r²SCAN run on InGaZnO₄ in a low-density amorphous state at 5.53 g/cm³, O atom (bonded to 2 In and 2 Zn; 3.70 Å from the defect) at an O vacancy (charge +2; the missing O was bonded to 1 Ga and 2 Zn; nearest metals Zn at 2.3 Å, Ga at 2.3 Å, Ga at 3.0 Å, Zn at 3.2 Å and Ga at 3.8 Å) (remark: such values missed their lab check; a learned potential made the glass; includes a lasting rearrangement of the glass) finished: electric quadrupole coupling constant C_Q of the O-17 nucleus = -2.74 MHz, electric-field-gradient (EFG) asymmetry η = 0.27